Calculated properties

## LuMgCu (space group P-62m), no spin
r2SCAN results
ρ: 7.26 g/cm3
cohesive energy: 3.50 eV/atom
DOS(E_F): 0.743 per eV per atom

## TaNbS (space group P4/nmm)
r2SCAN results
net magnetization: 0.00 Bohr magnetons per atom

## Rb3CrCl5 (space group C2/c)
r2SCAN+U results
ρ: 2.95 g/cm3
energy relative to competing phases: 57 meV atom⁻¹

## Ni3CoO4 (space group Pm-3m)
r2SCAN+U results
atomic volume: 9.3 A^3/atom

## Sr2CaAs2 (space group Cmc2_1)
r2SCAN results
atomic volume: 32.1 A^3/atom

## Yb2Al3Sn3 (space group Immm)
r2SCAN results
ΔH_f: -0.34 eV/atom

## WO3 (space group P2_1/c)
r2SCAN results
elastic shear modulus: 48 GPa
Young's modulus E: 108 GPa

## K2AgBiCl6 (space group Fm-3m)
r2SCAN+rVV10 results
atomic volume: 30.0 A^3/atom